Calculated properties

We ran r2SCAN-D4//ωB97X-D3(BJ) on F⁻ production by DEA to gas-phase CF₃CHFCHF₂ with CHF₂CHCF₃ as the neutral fragment (parent molecule: 1,1,1,2,3,3-hexafluoropropane) (remark: not checked against measurements) and found that its thermodynamic threshold energy at 0 K is 1.21 eV.

We ran r2SCAN-D4//ωB97X-D3(BJ) on the gas-phase dissociative ionization e⁻ + HfCpF → HfF + Cp⁺ + 2 e⁻ (remark: not checked against measurements) and found that its thermodynamic threshold energy at 0 K is 12.57 eV.

When the gas-phase reaction e + WSCl₄ → WSCl₃ + Cl⁺ + 2e is calculated with PBE0-D3(BJ)//ωB97X-D3(BJ) (remark: not checked against measurements), the thermodynamic threshold energy at 0 K is 15.91 eV.

We ran PBE0-D3(BJ)//ωB97X-D3(BJ) on electron attachment to an isolated PH(CF₃) molecule with dissociation into neutral PH and the CF₃⁻ anion (remark: not checked against measurements) and found that its thermodynamic threshold energy at 0 K is 1.25 eV.

We ran PBE0-D3(BJ)//ωB97X-D3(BJ) on the gas-phase reaction e + PtCl(CO)₂ → Pt(CO)₂ + Cl⁺ + 2e (remark: not checked against measurements) and found that its thermodynamic threshold energy at 0 K is 15.13 eV.

We ran r2SCAN-D4//ωB97X-D3(BJ) on the gas-phase ion-pair formation e⁻ + AlMe2(CH2tBu) → AlMe(CH2tBu)⁺ + CH3⁻ + e⁻ (remark: not checked against measurements) and found that its thermodynamic threshold energy at 0 K is 9.16 eV.

We ran B2GP-PLYP-D3(BJ)//ωB97X-D3(BJ) on the electron-induced heterolysis Ta(SH)₂ → Ta(SH)⁺ + SH⁻ in the gas phase (remark: not checked against measurements; a ground state's spin is unsure; spin-contaminated) and found that its thermodynamic threshold energy at 0 K is 8.97 eV.

When electron ionization of gaseous Ir(NH₂)₃ with neutral loss of Ir(NH₂)₂ to leave NH₂⁺ and 2 free electrons is calculated with B2GP-PLYP-D3(BJ)//ωB97X-D3(BJ) (remark: not checked against measurements; includes a large, rough spin-orbit shift), the thermodynamic threshold energy at 0 K is 14.57 eV.